{"compound": "α-aluminium oxide", "space_group": "#167", "system": "V_Al, charge +3, spin 2, about C1 symmetry, nucleus: Al with 6 O at 1.82 to 1.94 Å, 1.9 Å from the atom with the most spin", "method": "r2SCAN on HSE06 geometries", "remark": "a lower, rearranged state exists; the state is in doubt; the ground state is unsure; the isotropic part lacks core polarization", "²⁷Al Fermi contact coupling A_iso [MHz]": -8.53, "b(²⁷Al) = (A∥ − A_iso)/2 [MHz]": -0.28}
{"compound": "w-aluminum nitride", "system": "C_N, charge +1, spin 1, about C1 symmetry, nucleus: Al with 3 N at 1.84 to 1.87 Å and 1 C at 2.06 Å, 2.06 Å from the atom with the most spin", "method": "r2SCAN on HSE06 geometries", "remark": "the isotropic part lacks core polarization", "²⁷Al Fermi contact coupling A_iso [MHz]": -7.12, "b(²⁷Al) = (A∥ − A_iso)/2 [MHz]": 6.60}